DFT results

## a free-standing (001) film of 6 cation layers cut from polar orthorhombic (Pca21) Hf0.5Zr0.5O2, polar axis c, Hf and Zr in alternate planes, 1×2 cell, with 2 × (OH⁻ added on the positive face and H⁺ added on the negative face), doped with 2 N for O and 1 O vacancy per 53 Å² cell, dopants in the outermost cation layer at the polarization's negative face
r2SCAN+rVV10 results
remark: this method missed its lab check; includes a lasting rearrangement of the host; includes the doped film's leaving its phase with the dopants in the middle
segregation energy from the film's middle (negative if favorable): -0.733 eV per N

## a free-standing (101) film of 6 cation layers cut from tetragonal (P42/nmc) HfO2, indexed on a 3.6 × 3.6 × 5.2 Å cell, bare, doped with 2 N for O and 1 O vacancy per 45 Å² cell, dopants in the second cation layer
PBEsol on r2SCAN+rVV10 geometries results
remark: the same calculation in r2SCAN+rVV10 missed its lab check; the doped film is only metastable; the doped film is only metastable with the dopants in the middle
segregation energy from the film's middle (negative if favorable): -0.549 eV per N